First-principles data

With r²SCAN+rVV10, we obtain for a Ga-on-Ge substitution in vanadium aluminum germanide V6AlGe (space group Pm-3) (1/4 substitution) an energy of substitution of 0.65 eV.
With PET-OMat-S (machine-learned potential), we obtain for the gallium aluminum nitride Ga4Al3N7 (space group Cm) a bulk modulus of 178 GPa.
With PET-OMat-S (machine-learned potential), we obtain for Hg7ZnMg2S6Se4 (space group C2) a V/N of 26.9 Å³ per atom.
With GGA-PBEsol, we obtain for Y6CoCu5 intermetallic (space group Immm) (remark: without LO-TO splitting) a highest Γ-point phonon frequency of 178 cm-1.
With r²SCAN, we obtain for an α-AlLiSi2O6(001) slab (d_slab = 4.9 Å) an EA of 3.02 eV.
With r²SCAN+D3(BJ)-ATM, we obtain for TaSc2BC (space group C2) a V/N of 15.3 Å³ per atom.
With r²SCAN, we obtain for a Li-on-Si substitution in pyrochlore-type In2Si2O7 (1/8 substitution) a calculated largest gap near E_F of 2.292 eV and a calculated E_LUMO − E_HOMO of 0.000 eV.
With HSE, we obtain for a (110)-oriented surface of ZrMnRh2 intermetallic (space group Fm-3m) (d_slab = 4.4 Å) (remark: doubtful: it includes the strain energy of another functional's geometry) a surface energy of 1.88 J/m².
With vdW-DF-C09, we obtain for N substituting for O (site 4 of 4) in Sc2TaNbO8 (space group C2) (1 in 32) a net spin magnetisation per cell of 1 μB and a maximum local spin moment of 0.621 μB.
Calculations on a neutral Ba vacancy in CdBa2Se2F2 (space group P-4m2) (cell size N_atoms = 28) with r²SCAN (remark: doubtful) yield a net spin magnetisation per cell of 0.418 μB and a maximum local spin moment of 0.073 μB.
With GGA-PBEsol, we obtain for a (101) slab of Nb2Pt intermetallic (thickness ~12 Å, Ta replacing the outermost Nb atoms) an average distance from each atom to its closest neighbor of 2.629 Å, a distance between the outermost atomic planes of 10.27 Å and a substituent–host NN distance in the slab of 2.558 Å.
With HSE, we obtain for the molybdenum nickel silicide MoNi2Si2 (space group P4/mbm) a calculated electronic band gap of 0.00 eV.
Calculations on NbMoRuC (space group P-6m2) with HSE yield a calculated electronic band gap of 0.00 eV.
With HSE, we obtain for the hafnium zirconium tin oxide HfZr2SnO8 (space group P-42m) (remark: doubtful) a directional harmonic mean hole mass ⟨1/m_h*⟩⁻¹ of 1.946 m0.
With evGW0@r²SCAN, we obtain for the strontium chromium tantalum oxide Sr2CrTaO6 (space group I4/m) (remark: not the ground state) a calculated largest gap near E_F of 3.571 eV and a calculated E_LUMO − E_HOMO of 3.571 eV.
Calculations on the vanadium molybdenum nitride VMo3N4 (space group P-6m2) with DFT-LDA yield an electronic DOS in a window of about ±0.4 eV centered on the Fermi energy of 0.379 states/eV per atom.
With r²SCAN, we obtain for a Co-on-Cu substitution in AgCuAl6 intermetallic (space group Fm-3m) (1/4 substitution) a unit cell dimension a of 7.907 Å, an average distance from the impurity site to the 12 nearest atoms of 2.744 Å and a volume change per atom of -1.082 %.
Calculations on a Ba-on-Ti substitution in LiNbO3-type TiMgO3 (space group R3c) (1/14 substitution) with r²SCAN yield a net spin magnetisation per cell of 2 μB and a maximum local spin moment of 0.410 μB.
With DFT-LDA, we obtain for a (11-20)-oriented surface of Zr2Ga intermetallic (space group P6_3/mmc) (d_slab = 9.6 Å) a WF of 4.28 eV.
With HSE, we obtain for a La3NTeSe(010) slab (space group P2_1/m) (d_slab = 8.4 Å) (remark: doubtful: it includes the strain energy of another functional's geometry) a surface energy of 0.82 J/m².
Calculations on an Al-on-Ge substitution in zirconium iron nickel germanide Zr3Fe3NiGe2 (space group P31m) (1/6 substitution) with r²SCAN+rVV10 yield an electronic DOS in a window of about ±0.4 eV centered on the Fermi energy of 0.659 states/eV per atom, a spin polarization near E_F of -26.30 %, a net spin magnetisation per cell of 21.68 μB and a maximum local spin moment of 2.851 μB.
Calculations on a (010) film of PdNiSn (about 9 Å thick (on the ordered crystal's own axes), with Ag for the outermost Pd) with GGA-PBEsol yield an average distance from each atom to its closest neighbor of 2.575 Å, a distance between the outermost atomic planes of 7.907 Å and a substituent–host NN distance in the slab of 2.720 Å.
With r²SCAN, we obtain for a (100)-oriented surface of LaPdAgSn2 intermetallic (space group P4/nmm) (d_slab = 9.1 Å) a surface energy of 1.03 J/m².
Calculations on Hf substituting for Ti in ZrTiCu (space group P4/nmm) (1 in 8) with GGA-PBEsol yield an energy of substitution of 0.01 eV.
Calculations on a Hf-on-La substitution in monoclinic TaLaO4 (1/4 substitution) with HSE (remark: doubtful: it includes the strain energy of another functional's geometry) yield an energy of substitution of 2.36 eV.
With GGA-PBEsol, we obtain for a Nb-on-Sc substitution in ScCuIn intermetallic (space group P6_3/mmc) (1/12 substitution) an energy of substitution of 1.18 eV.
With GGA-PBEsol, we obtain for a (110)-oriented surface of Ca5Ga intermetallic (space group P4/mmm) (d_slab = 5.3 Å) a surface energy of 0.56 J/m².
Calculations on a neutral P-on-Ga antisite in GaInB2P4 (space group Amm2) (relative to the pure elements, supercell of 32 atoms) with GGA-PBEsol yield a formation energy of 2.00 eV.
Calculations on Co on a lattice site (site 1 of 2) in graphite (C) (space group P6_3/mmc) (2.08% Co-doped) with AK13 (remark: doubtful: the moment doesn't fit the electron count, so bands are partly filled on this k-mesh) yield a calculated E_LUMO − E_HOMO of 0.000 eV.
Calculations on Hf3ZrTa2W2Si4 (space group Pm) with TM yield a calculated electronic band gap of 0.00 eV.
Calculations on a neutral Te vacancy in Ti2SbTe2 (space group R-3m) (35-atom cell) with HSE06+D3(BJ) yield an electronic DOS in a window of about ±0.4 eV centered on the Fermi energy of 0.550 states/eV per atom.
Calculations on a (11-20)-oriented surface of barium palladium arsenide BaPdAs (space group P-6m2) (d_slab = 10.8 Å) with TM (remark: doubtful: it includes the strain energy of another functional's geometry) yield a surface energy of 0.96 J/m².